DFT results

cubic CaF2 by G0W0 from r²SCAN, with spin-orbit coupling where it matters, averaged at 300 K, over all directions → avg. m_h* at the G0W0 level 2.003 mₑ
anti-Ruddlesden–Popper Ca4Bi2O by G0W0 from r²SCAN, with spin-orbit coupling where it matters, averaged at 300 K, over all directions → avg. m_h* at the G0W0 level 0.308 mₑ
tetragonal KCaBi (space group P4/nmm, #129) by G0W0 from r²SCAN, with spin-orbit coupling where it matters, averaged at 300 K, over all directions → avg. m_h* at the G0W0 level 2.22 mₑ
tetragonal Be2TeSe (space group P-4m2, #115) by G0W0 from r²SCAN, with spin-orbit coupling where it matters, averaged at 300 K, over all directions → avg. m_h* at the G0W0 level 0.414 mₑ
Pb2MoO5 (space group C2/m) by G0W0 from r²SCAN, with spin-orbit coupling where it matters, averaged at 300 K, over all directions → avg. m_h* at the G0W0 level 2.51 mₑ
chalcopyrite LiInTe2 (space group I-42d) by G0W0 from r²SCAN, with spin-orbit coupling where it matters, averaged at 300 K, over all directions → avg. m_h* at the G0W0 level 0.619 mₑ
AgGaTe2 (space group I-42d) by G0W0 from r²SCAN, with spin-orbit coupling where it matters, averaged at 300 K, over all directions → avg. m_h* at the G0W0 level 0.355 mₑ
orthorhombic AlAsO3 (space group Pnma, #62), start: r²SCAN, carriers: holes by G0W0 from r²SCAN, with spin-orbit coupling where it matters, averaged at 300 K, over all directions → avg. m_h* at the G0W0 level 2.729 mₑ
cubic Mg2Ge3O8 (space group P4332, #212) by G0W0 from r²SCAN, with spin-orbit coupling where it matters, averaged at 300 K, over all directions → avg. m_h* at the G0W0 level 17.34 mₑ
monoclinic Pb2CrO5 (space group C2/m, #12) by G0W0 from r²SCAN, with spin-orbit coupling where it matters, averaged at 300 K, over all directions → avg. m_h* at the G0W0 level 2.30 mₑ
tetragonal Ba4Zr3TiO12 (space group P4/mmm, #123) by G0W0 from r²SCAN, with spin-orbit coupling where it matters, averaged at 300 K, over all directions → avg. m_h* at the G0W0 level 2.83 mₑ
tetragonal BeZnSi2P4 (space group I-4, #82), start: r²SCAN, carriers: holes by G0W0 from r²SCAN, with spin-orbit coupling where it matters, averaged at 300 K, over all directions → avg. m_h* at the G0W0 level 0.55 mₑ
Ba2GeP2 (space group P21/c) by G0W0 from r²SCAN, with spin-orbit coupling where it matters, averaged at 300 K, over all directions → avg. m_h* at the G0W0 level 1.03 mₑ
trigonal GaAlN2 (space group P3m1, #156) by G0W0 from r²SCAN, with spin-orbit coupling where it matters, averaged at 300 K, over all directions → avg. m_h* at the G0W0 level 1.68 mₑ
orthorhombic In3PTe3 (space group Pmn21, #31), start: HSE06, carriers: holes by G0W0 from HSE06, with spin-orbit coupling where it matters, averaged at 300 K, over all directions → avg. m_h* at the G0W0 level 0.46 mₑ
hexagonal RaIn2P2 (space group P63/mmc, #194) by G0W0 from r²SCAN, with spin-orbit coupling where it matters, averaged at 300 K, over all directions → avg. m_h* at the G0W0 level 0.135 mₑ
orthorhombic CaSn2O5 (space group Cmcm, #63) by G0W0 from r²SCAN, with spin-orbit coupling where it matters, averaged at 300 K, over all directions → avg. m_h* at the G0W0 level 3.38 mₑ
rhombohedral ScInTe3 (space group R3m, #160), start: r²SCAN, carriers: holes by G0W0 from r²SCAN, with spin-orbit coupling where it matters, averaged at 300 K, over all directions → avg. m_h* at the G0W0 level 0.404 mₑ
Na2MgSiO4 (space group Pc) by G0W0 from r²SCAN, with spin-orbit coupling where it matters, averaged at 300 K, over all directions → avg. m_h* at the G0W0 level 5.66 mₑ
monoclinic Ag2HgGeTe2Se2 (space group C2, #5) by G0W0 from r²SCAN, with spin-orbit coupling where it matters, averaged at 300 K, over all directions → avg. m_h* at the G0W0 level 0.404 mₑ
B3 MgSe by G0W0 from r²SCAN, with spin-orbit coupling where it matters, averaged at 300 K, over all directions → avg. m_h* at the G0W0 level 1.283 mₑ
orthorhombic GaAl3N4 (space group Pmn21, #31) by G0W0 from r²SCAN, with spin-orbit coupling where it matters, averaged at 300 K, over all directions → avg. m_h* at the G0W0 level 1.07 mₑ
tetragonal Ga3AlP4 (space group I-42m, #121) by G0W0 from r²SCAN, with spin-orbit coupling where it matters, averaged at 300 K, over all directions → avg. m_h* at the G0W0 level 0.557 mₑ
monoclinic Ba5Si8O21 (space group C2/c, #15), start: r²SCAN, carriers: holes by G0W0 from r²SCAN, with spin-orbit coupling where it matters, averaged at 300 K, over all directions (remark: or more) → avg. m_h* at the G0W0 level 50 mₑ